DFT results

| Crystal | Space group | Method | Result |
|---|---|---|---|
| cesium sodium iron fluoride Cs2NaFeF6 | Fm-3m | GW (G0W0@r2SCAN) | theoretical band gap Eg 6.47 eV |
| La2MgAg intermetallic | P4/mmm | DFT (r2SCAN) | ΔEf -0.15 eV/atom |